DFT results

With RPBE ΔSCF on r²SCAN+rVV10 geometries, we obtain for a C atom (bonded to 3 H and C; one of 2 alike) of intact adsorbed HNEt2 on pristine RuAl(110) (coverage = 1.00/nm2) (remark: not checked against measurements) a core-level C 1s binding-energy shift (relative to C bonded to 3 H and C in gaseous HNEt2, after adding the adsorbate-free surface's work function) of -1.00 eV.
With HSE06, we obtain for a Mo_Pb center in ordered PbZr0.5Ti0.5O3 (#160) (lattice site of multiplicity 3 and Wyckoff letter a, bonded to 9 O, bond lengths averaging 2.77 Å) (remark: a lower state may be missing; less sure for a partly filled d or f shell; the host's gap is unsure) an ε(+4/+3) − Ev of 1.71 eV, an Ec − ε(+4/+3) of 2.22 eV, an ε(+3/+1) − Ev of 2.27 eV, an Ec − ε(+3/+1) of 1.65 eV, an ε(+1/-1) − Ev of 2.95 eV and an Ec − ε(+1/-1) of 0.98 eV.
With HSE06 on r²SCAN geometries, we obtain for a Ga atom (bonded to 4 O at 1.84 to 1.88 Å) in non-crystalline In–Ga–Zn oxide with [In]:[Ga]:[Zn] = 1:3:6 (defect-free, melt-quenched sample 3) (remark: such values missed their lab check; a learned potential made the glass) a gallium-71 quadrupolar coupling C_Q of 11.5 MHz.
With scalar-relativistic r²SCAN, we obtain for an isolated neutral Al–Co atom pair (lowest electronic state found, unrestricted calculation) a number of spin-up minus spin-down electrons with the atoms 1.1 Å apart of 0.00, a number of spin-up minus spin-down electrons with the atoms 1.2 Å apart of 0.00, a number of spin-up minus spin-down electrons with the atoms 1.3 Å apart of 0.00, a number of spin-up minus spin-down electrons with the atoms 1.4 Å apart of 2, a number of spin-up minus spin-down electrons with the atoms 1.5 Å apart of 2 and a number of spin-up minus spin-down electrons with the atoms 1.6 Å apart of 2.
Calculations on C2H4 adlayer on the Rh(211) surface (in-plane cell area 1.07 nm²) with rev-vdW-DF2 yield an average chemisorption or physisorption energy per adsorbate at 0.9 per nm², negative if bound of -1.63 eV, an average chemisorption or physisorption energy per adsorbate at 1.9 per nm², negative if bound of -1.60 eV, an average chemisorption or physisorption energy per adsorbate at 2.8 per nm², negative if bound of -1.60 eV, an average chemisorption or physisorption energy per adsorbate at 3.7 per nm², negative if bound of -1.45 eV, an average chemisorption or physisorption energy per adsorbate at 4.7 per nm², negative if bound of -1.35 eV and an average chemisorption or physisorption energy per adsorbate at 5.6 per nm², negative if bound of -1.27 eV.
With RPBE//r²SCAN+rVV10, we obtain for the etch step (*Si)2(*SiF)SiF + HF(g) → (*Si)(*SiF)SiF2 + *SiH (HF breaking the Si-Si back bond; doped with P; P in place of a subsurface Si, two bonds from the site) on (2×1)-reconstructed Si(100) surface with each dimer atom capped by a single F (simulation cell of 1.18 nm²) (remark: not checked against measurements; a state is metallic, and so sensitive to the k-mesh) an adsorption energy E_ads before reaction (negative = exothermic) of -0.01 eV and a reaction energy from separated reactants to product at the most favorable site found of -0.28 eV.
Calculations on an As_Ge-P_Ge pair in diamond-cubic germanium (at the measured lattice, charge 0, atom: Ge with 1 P at 2.33 Å and 3 Ge at 2.44 to 2.46 Å, 2.3 Å from the defect) with r²SCAN ΔSCF (remark: such values missed their lab check; one k-point can split like atoms by about 0.3 eV) yield a Ge 2p XPS chemical shift relative to the defect-free host of 0.13 eV, an initial-state term of ΔEB(Ge 2p) (defective minus perfect crystal) of 0.12 eV and a final-state contribution to the Ge 2p core-level shift relative to the perfect crystal of 0.01 eV.
Calculations on monolayer GaSe-type GaTe on a polar monolayer of α-In2Se3 (1×1 on 1×1 cells, the polar layer strained to fit, the polar layer's dipole towards GaSe-type GaTe, which lies on its fourfold side) with rev-vdW-DF2 with spin-orbit coupling (remark: not checked against measurements) yield an E_VBM(Γ) − E_vac (top side) of -5.202 eV, a layer-resolved VBM weight (layer 1, numbered bottom to top) of 100 %, a layer-resolved VBM weight (layer 2, numbered bottom to top) of 0.00 %, a vacuum-aligned CBM at the Gamma point (top-side vacuum reference) of -4.391 eV, a wavefunction weight on layer 1 from the bottom at the conduction band edge Ec of 59 % and a wavefunction weight on layer 2 from the bottom at the conduction band edge Ec of 41 %.